DFT results

- ordered Sn0.125Si0.875C (C2), B replacing C (BC) (site 1 of 4), 1 in 24: DFT-HSE06 (remark: doubtful: the cell isn't fully relaxed) substitution energy E_sub 2.50 eV
- PdP3 (Im-3), S replacing P (SP), 1 in 24: r²SCAN+rVV10 substitution energy E_sub 0.38 eV
- LaRu2AlO6 (Pmn2_1), Y replacing La (YLa), 1 in 4: PET-OMat-S (machine-learned potential) substitution energy E_sub -0.23 eV
- YScPt2 (Fm-3m), Mn substituting for Sc, 1 in 8: DFT-PBEsol substitution energy E_sub 2.02 eV
- ordered Sn0.125Ge0.75Si0.125 (I-4), Pb replacing Ge (PbGe) (site 2 of 3), 1 in 24: DFT-HSE06 substitution energy E_sub 0.90 eV
- HfSi2C3 (P3m1), B replacing Si (BSi) (site 3 of 4), 1 in 16: DFT-HSE06 (remark: doubtful: it includes the strain energy of another functional's geometry) substitution energy E_sub 3.75 eV
- Pb6Se5Te (Pmmm), As substituting for Se (site 2 of 3), 1 in 20: DFT-HSE06 (remark: doubtful: differences from other cells or methods may come from unequal k-meshes, smearings or other settings) substitution energy E_sub 1.88 eV
- LaRh2B2N (I4/mmm), Cl replacing N (ClN), 1 in 5: DFT-r2SCAN substitution energy E_sub 1.79 eV
- Hf5FeSb2 (C2/c), Mo replacing Fe (MoFe), 1 in 4: r²SCAN+rVV10 (remark: doubtful: it includes the strain energy of another functional's geometry) substitution energy E_sub 0.37 eV
- Ba2CaAu (P4/mmm), Zn replacing Au (ZnAu), 1 in 8: DFT-HSE06 substitution energy E_sub 1.07 eV
- NiAs-type TiSe (P63/mmc), Y substituting for Ti, 1 in 18: DFT-HSE06 substitution energy E_sub -0.51 eV
- CaYB2O6 (R-3), C replacing B (CB), 1 in 8: DFT (LDA) (remark: doubtful: it includes the strain energy of another functional's geometry) substitution energy E_sub 0.82 eV
- PtAgBi2O6 (R3), P replacing O (PO) (4-fold site), 1 in 18: DFT-r2SCAN substitution energy E_sub 2.03 eV
- Bi2OS2 (Ibam), As substituting for Bi, 1 in 12: PET-MAD-S 1.6 (machine-learned potential) substitution energy E_sub 0.41 eV
- V3Ag2 (I4/mmm), Ti substituting for V (8-fold site), 1 in 15: MS-PBEl (remark: doubtful: it includes the strain energy of another functional's geometry) substitution energy E_sub 0.42 eV
- anatase TiO2 (I4_1/amd), Rh replacing Ti (RhTi), 1 in 10: DFT-HSE06 (remark: doubtful: it includes the strain energy of another functional's geometry) substitution energy E_sub 8.50 eV
- Sr3Pd7In2 (R-3m), Ba replacing Sr (BaSr) (20-fold site), 1 in 12: DFT-HSE06 substitution energy E_sub 0.16 eV
- ScIn3Ga4N8 (Pm), As replacing N (AsN) (site 8 of 8), 1 in 16: DFT-HSE06 (remark: doubtful: it includes the strain energy of another functional's geometry) substitution energy E_sub 1.20 eV
- Sr2Ag4SbAs3 (C222), P substituting for As (8-fold site), 1 in 9: DFT-HSE06 substitution energy E_sub 0.48 eV
- RhCu3Al6 (P3m1), In replacing Al (InAl) (site 1 of 6), 1 in 18: OFR2 (remark: doubtful: it includes the strain energy of another functional's geometry) substitution energy E_sub 0.58 eV
- Rb2N3I (P4/mbm), Se substituting for N (5-fold site), 1 in 12: WC (remark: doubtful: it includes the strain energy of another functional's geometry) substitution energy E_sub 2.46 eV
- L10 NiPt, Nb replacing Ni (NbNi), 1 in 16: DFT-r2SCAN (remark: doubtful: it includes the strain energy of another functional's geometry) substitution energy E_sub -1.91 eV
- D022 NbPd3 (I4/mmm), In substituting for Nb, 1 in 9: DFT-r2SCAN substitution energy E_sub -0.19 eV
- YCu2BiO2Se2 (P4mm), Br replacing Se (BrSe) (site 1 of 2), 1 in 8: r²SCAN+D3(BJ) (remark: doubtful: the cell, or its vacuum, may be too small for this result) substitution energy E_sub 0.93 eV